DFT results

Crystal & Symmetry & Case & Functional & Result \\
\hline
Fe2GaSb & P21 & biaxial ε_∥ = -1.6%, (001) plane & DFT (PBE) & longest distance from Sb to its first shell of neighbours 3.099 Å; strain normal to the (001) plane 1.459 % \\
Sb2Se3 (antimony selenide) & Pnma & uniaxially strained by +3% along [010] & PBE+D3(BJ) & longest distance from Sb to its first shell of neighbours 3.125 Å; mean transverse strain -1.018 % \\
BiSb & P2/c & -0.5% biaxial strain in the (001) plane & DFT (PBEsol) & longest distance from Sb to its first shell of neighbours 3.508 Å; strain normal to the (001) plane 0.046 % \\
Ta3SbO10 & Pm & uniaxially strained by +0.75% along [010] & DFT (PBE) & longest distance from Sb to its first shell of neighbours 2.156 Å; mean transverse strain -0.041 % \\
AlSb (aluminum antimonide) & Cmcm & uniaxially strained by +3% along [010] & DFT (PBEsol) & longest distance from Sb to its first shell of neighbours 2.842 Å; mean transverse strain -0.573 % \\
SbSeI (antimony selenoiodide) & Pnma & biaxial ε_∥ = -2.4%, (100) plane & PBE+D3(BJ) & longest distance from Sb to its first shell of neighbours 3.132 Å; strain normal to the (100) plane 1.668 % \\
Pt2GaSb & Pmn21 & - & DFT (PBEsol) & longest distance from Sb to its first shell of neighbours 2.811 Å \\
Ga4P2AsSb & Amm2 & uniaxially strained by +3% along [100] & r2SCAN meta-GGA & longest distance from Sb to its first shell of neighbours 2.576 Å; mean transverse strain -0.643 % \\